Simulation summary

crystal; symmetry; case; functional; remark; result
Cl6NbRb; R-3m; (11-20) face, t_film = 4.8 Å; PET-OMAD-S (machine-learned potential); -; specific surface energy 0.03 J/m²
khatyrkite (Al2Cu); -; (1 0 1) face, t_film = 3.8 Å; GGA-PBEsol; -; specific surface energy 1.34 J/m²
FeGeOSe; Pca21; atomically thin sheet, 2 ML; HSEsol; "not the ground state; doubtful: the cells may differ in a second way, such as a distortion that only some of them made, so their differences needn't come from the stated change"; computed bandgap 1.27 eV
EuCoGe3; I4mm; (100) surface, 4.2 Å film; HSE; doubtful; spin polarisation near the Fermi level 6.91 %
AlInSe2; I4/mcm; (1 0 0) face, t_film = 12.2 Å; HSE; doubtful; electronic density of states near the Fermi level (within about 0.2 eV) 0.102 states/eV per atom
InGaAl3As5; Cm; (010) surface, 6.1 Å film; PET-OMAD-S (machine-learned potential); -; specific surface energy 0.72 J/m²
BiSb3Se2Te4; Pm; -; HSE06+D3; -; computed bandgap 0.39 eV
Cs4O4Ru; I4/m; (0 0 1) face, t_film = 5.9 Å; HSE; not the ground state; net magnetization 0.22 Bohr magnetons per atom
Mo3Ti4; -; (10-11)-oriented film, approximately 11 Å thick, {433} in cubic notation, with niobium replacing the outermost titanium; DFT-LDA; -; computed bandgap 0.00 eV
InBr2; Pnna; (001) surface, 5.2 Å film; HSE; -; computed bandgap 3.94 eV
FeCo4Ni8; C2/m; -; GGA-PBEsol; without LO-TO splitting; highest phonon wavenumber at q = 0 (without LO–TO splitting) 289 1/cm
NbTa3W8; P3m1; neutral W vacancy (VW) (site 1 of 8), supercell size: 36 atoms; r²SCAN; -; electronic density of states near the Fermi level (within about 0.4 eV) 0.565 states/eV per atom
Ag3Cu2Al2; R3m; -; EAM (force field); without LO-TO splitting; highest phonon wavenumber at q = 0 (without LO–TO splitting) 266 1/cm
Bi2Sb4SeTe8; C2/m; -; SevenNet-0+D3(BJ) (machine-learned potential); -; "polycrystalline shear modulus in the Voigt-Reuss-Hill approximation 12.30 GPa; Hill Young's modulus EH 33.67 GPa; νH 0.368"
Ca2CuN2; I4/mmm; -; r²SCAN-L; -; electronic density of states near the Fermi level (within about 0.4 eV) 0.622 states/eV per atom
As3Sc4Se; Pm-3m; P-on-Se substitution (PSe), 1 out of 4; PET-OMat-S (machine-learned potential); -; substitution energy 0.21 eV
NbRhCuIn; F-43m; -; HISS; doubtful: the gap is so narrow that the bands may be inverted; me* 0.59 m_e
CsMnTe2; P-1; neutral Li at an interstitial site (Li_i), 32-atom cell, chemical potentials of the pure elements; GGA-PBEsol; -; defect formation energy -0.49 eV
BaBi4CaMn4; Pm; -; GGA-PBEsol; not the ground state; computed bandgap 0.00 eV
Cl2PRh; P3m1; -; PET-OMat-S+D3(BJ) (machine-learned potential); -; enthalpy of formation -0.93 eV/atom
Al2Ga3N2P3; I-4m2; (1 0 0) face, t_film = 5.4 Å; r²SCAN; doubtful: the cells may differ in a second way, such as a distortion that only some of them made, so their differences needn't come from the stated change; specific surface energy 1.07 J/m²
Au; Im-3m; Ca substituting for Au, 1 in 32; PET-MAD-S 1.6 (machine-learned potential); -; substitution energy -2.43 eV
Sb5Se8; F-43m; (0 0 1) face, t_film = 5.8 Å; TM; doubtful: it includes the strain energy of another functional's geometry; specific surface energy 0.15 J/m²
Ge8S3Se3Te2; Cm; -; rVV10; -; wavenumber of the lowest-lying optical phonon at the Brillouin zone centre (negative if imaginary) 24.04 1/cm
S2SeZn3; Cmc21; (1 1 0) face, t_film = 3.8 Å; PBEsol+D3(BJ); doubtful: it includes the strain energy of another functional's geometry; specific surface energy 0.59 J/m²
Ba2HfO6Y; Fm-3m; neutral Y-on-Ba antisite (YBa), 40-atom cell, chemical potentials of the pure elements; GGA-PBEsol; -; defect formation energy -0.90 eV
MgZrCo2; Fm-3m; (110) surface, 4.3 Å film; r²SCAN; -; electronic density of states near the Fermi level (within about 0.2 eV) 0.928 states/eV per atom
C5Nb2Ti3; C2/m; (1 0 0) face, t_film = 8.9 Å; HSE; -; computed bandgap 0.00 eV
CuSc5Zn4; P4/mmm; (1 0 1) face, t_film = 9.6 Å; r²SCAN; -; specific surface energy 1.67 J/m²
In6Ti5; Immm; (0 0 1) face, t_film = 19.8 Å; r²SCAN; -; "mean NN distance 2.847 Å; height difference between the highest and lowest nuclei in the film 18.48 Å; shortest nearest-neighbor distance 2.797 Å"
As2Cu3Fr3; R-3m; neutral Cu vacancy (VCu), 32-atom cell, chemical potentials of the pure elements; HSE; doubtful: it includes the strain energy of another functional's geometry; defect formation energy 1.38 eV
AsBaCu; I41md; -; HISS; -; computed lowest direct band-gap energy E_dir 0.997 eV